Computed values

amorphous oxide of In and Zn in the atomic ratio 1:3, Zn atom (bonded to 5 O; to 4 O without the defect; 2.64 Å from the defect) at interstitial H (charge -1; as a hydroxyl; nearest metals Zn at 2.2 Å, Zn at 2.4 Å, Zn at 2.5 Å, Zn at 2.5 Å and Zn at 2.6 Å); HSE06 on r²SCAN geometries (remark: such values missed their lab check; a learned potential made the glass; it may ionize in a larger cell; metals trap two of the electrons, and in HSE06 such forms are almost never as stable as charge +1); quadrupole coupling C_Q of ⁶⁷Zn -25.2 MHz
amorphous mixed oxide of indium, gallium and zinc in the atomic proportions 2:1:3, Zn atom (bonded to 4 O; 2.64 Å from the defect) at an O vacancy holding one H (charge -1; as H on metal; the missing O was bonded to 3 In and 1 Zn; nearest metals In at 2.0 Å, In at 2.1 Å, Zn at 2.4 Å, Zn at 3.2 Å and Zn at 3.2 Å); HSE06 on r²SCAN geometries (remark: such values missed their lab check; a learned potential made the glass; it may ionize in a larger cell; metals trap two of the electrons, and in HSE06 such forms are almost never as stable as charge +1; includes a lasting rearrangement of the glass); quadrupole coupling C_Q of ⁶⁷Zn 19.7 MHz
amorphous mixed oxide of indium, gallium and zinc in the atomic proportions 1:1:4, Zn atom (bonded to 4 O; 3.64 Å from the defect) (the lower in coupling of 2 such) at interstitial H (charge -1; as a hydroxyl; nearest metals Ga at 2.4 Å, Ga at 2.6 Å, Ga at 2.6 Å, Zn at 2.7 Å and Zn at 2.8 Å); LAK on r²SCAN geometries (remark: such values missed their lab check; a learned potential made the glass; it may ionize in a larger cell; metals trap two of the electrons, and in HSE06 such forms are almost never as stable as charge +1; includes a lasting rearrangement of the glass); quadrupole coupling C_Q of ⁶⁷Zn 27.3 MHz
amorphous Ga-Zn oxide (Ga:Zn = 1:2), Zn atom (neighbours O at 1.90, 1.95 and 2.01 Å; H at 1.66 Å; nearest metal Zn at 2.81 Å; 1.66 Å from the defect) at an O vacancy holding one H (charge -1; as H on metal; the missing O was bonded to 4 Zn; nearest metals Zn at 1.7 Å, Zn at 2.0 Å, Zn at 2.3 Å, Zn at 2.7 Å and Zn at 3.3 Å); LAK on r²SCAN geometries (remark: such values missed their lab check; a learned potential made the glass; it may ionize in a larger cell; metals trap two of the electrons, and in HSE06 such forms are almost never as stable as charge +1; includes a lasting rearrangement of the glass); quadrupole coupling C_Q of ⁶⁷Zn 17.9 MHz; field-gradient asymmetry η 0.47
amorphous In-Ga-Zn oxide (In:Ga:Zn = 1:1:2), Zn atom (bonded to 4 O and 1 H; to 4 O without the defect; 2.08 Å from the defect) at an O vacancy with one H 3.7 Å away (charge -1; as H on metal; the missing O was bonded to 2 Ga and 1 Zn; the metals nearest to the vacant site are Zn at 1.4 Å, In at 1.9 Å, Zn at 2.3 Å, Ga at 3.0 Å and Zn at 3.3 Å); HSE06 on r²SCAN geometries (remark: such values missed their lab check; a learned potential made the glass; metals trap two of the electrons, and in HSE06 such forms are almost never as stable as charge +1); quadrupole coupling C_Q of ⁶⁷Zn -13.4 MHz
amorphous mixed oxide of indium, gallium and zinc in the atomic proportions 1:3:6, Zn atom (bonded to 4 O; 3.69 Å from the defect) at an O vacancy with one H 2.9 Å away (charge -1; as H on metal; the missing O was bonded to 1 Ga and 3 Zn; the metals nearest to the vacant site are Zn at 1.7 Å, Ga at 1.7 Å, Zn at 1.7 Å, Zn at 2.6 Å and Zn at 2.9 Å); HSE06 on r²SCAN geometries (remark: such values missed their lab check; a learned potential made the glass; metals trap two of the electrons, and in HSE06 such forms are almost never as stable as charge +1); quadrupole coupling C_Q of ⁶⁷Zn -21.3 MHz
amorphous mixed oxide of indium, gallium and zinc in the atomic proportions 3:1:2, Zn atom (bonded to 4 O; 3.57 Å from the defect) at an O vacancy holding one H (charge -1; as H on metal; the missing O was bonded to 1 In and 2 Zn; nearest metals Zn at 1.8 Å, In at 1.9 Å, Zn at 1.9 Å, In at 3.1 Å and Ga at 3.5 Å); r²SCAN (remark: such values missed their lab check; a learned potential made the glass; it may ionize in a larger cell; metals trap two of the electrons, and in HSE06 such forms are almost never as stable as charge +1); quadrupole coupling C_Q of ⁶⁷Zn -28.3 MHz; field-gradient asymmetry η 0.59
amorphous In-Zn oxide (In:Zn = 1:2), Zn atom (neighbours O at 1.94, 1.98 and 1.99 Å; H at 1.67 Å; nearest metal Zn at 2.98 Å; 1.67 Å from the defect) at an O vacancy holding one H (charge -1; as H on metal; the missing O was bonded to 3 In and 1 Zn; nearest metals In at 2.2 Å, In at 2.2 Å, Zn at 2.3 Å, In at 2.3 Å and In at 3.1 Å); HSE06 on r²SCAN geometries (remark: such values missed their lab check; a learned potential made the glass; it may ionize in a larger cell; metals trap two of the electrons, and in HSE06 such forms are almost never as stable as charge +1); quadrupole coupling C_Q of ⁶⁷Zn 24.6 MHz; field-gradient asymmetry η 0.37
amorphous In-Zn oxide (In:Zn = 1:5), Zn atom (bonded to 4 O; 3.72 Å from the defect) at an O vacancy (charge 0; the missing O was bonded to 1 In and 3 Zn; nearest metals Zn at 1.7 Å, In at 1.8 Å, Zn at 2.1 Å, Zn at 2.2 Å and Zn at 3.2 Å); LAK on r²SCAN geometries (remark: such values missed their lab check; a learned potential made the glass; includes a lasting rearrangement of the glass); quadrupole coupling C_Q of ⁶⁷Zn 21.1 MHz
amorphous In-Ga-Zn oxide (In:Ga:Zn = 5:1:6), Zn atom (bonded to 5 O; 3.88 Å from the defect) at an O vacancy with one H 2.6 Å away (charge -1; as H on metal; the missing O was bonded to 2 In and 2 Zn; the metals nearest to the vacant site are In at 1.6 Å, In at 1.9 Å, Zn at 2.6 Å, Zn at 2.7 Å and Zn at 2.9 Å); LAK on r²SCAN geometries (remark: such values missed their lab check; a learned potential made the glass; it may ionize in a larger cell; metals trap two of the electrons, and in HSE06 such forms are almost never as stable as charge +1); quadrupole coupling C_Q of ⁶⁷Zn -13.9 MHz
amorphous In-Ga-Zn oxide (In:Ga:Zn = 3:2:1), Zn atom (bonded to 5 O; to 4 O without the defect; 2.39 Å from the defect) at interstitial H (charge +1; as a hydroxyl; nearest metals Zn at 2.4 Å, In at 2.5 Å, Zn at 2.5 Å, Ga at 2.6 Å and Zn at 2.7 Å); HSE06 on r²SCAN geometries (remark: such values missed their lab check; a learned potential made the glass); quadrupole coupling C_Q of ⁶⁷Zn 18.0 MHz
amorphous oxide of Ga and Zn in the atomic ratio 5:1, Zn atom (bonded to 5 O; to 4 O without the defect; 3.09 Å from the defect) at an O vacancy with one H 2.8 Å away (charge -1; as H on metal; the missing O was bonded to 3 Ga; the metals nearest to the vacant site are Ga at 1.5 Å, Ga at 1.6 Å, Ga at 2.3 Å, Ga at 2.9 Å and Ga at 3.1 Å); LAK on r²SCAN geometries (remark: such values missed their lab check; a learned potential made the glass; metals trap two of the electrons); quadrupole coupling C_Q of ⁶⁷Zn 12.8 MHz